## ScAg2In4 (space group P4/mmm)
phonons alone in r2SCAN, at 300 K results
r2SCAN electron mean free path at room temperature, including any spin-orbit correction: 10.6 nm
phonon-limited electrical resistivity at room temperature: 16.91 μΩ-cm

## Ag2HgGeTe3S (space group Cm)
HSE06 results
calculated energy gap: 0.73 eV

## CdBeS2 (space group I-42d)
r2SCAN+rVV10 results
mass density: 4.09 g cm⁻³
energy relative to competing phases: 29 meV atom⁻¹
cohesive energy of the solid: 3.82 eV atom⁻¹

## Sc2BiO (space group P4/nmm)
r2SCAN with the coupling to phonons results
r2SCAN Sommerfeld coefficient: 5.49 mJ/(mol K²)

## PdIrO4(10-1) surface (space group P2/m)
r2SCAN results
specific surface energy: 0.96 J/m2

## LiSr3Ti5Ta3O21 (space group Cmc21)
r2SCAN results
mass density: 5.72 g cm⁻³
energy relative to competing phases: 27 meV atom⁻¹
cohesive energy of the solid: 6.73 eV atom⁻¹

## In2Te2S (space group Cc), (110) surface
r2SCAN+rVV10 results
remark: may be polar
specific surface energy: 0.51 J/m2

## cobalt diarsenide (space group P21/c)
r2SCAN+rVV10 results
largest eigenvalue of κ_lat (r2SCAN, phonon BTE, T = 300 K): 33.26 W/m·K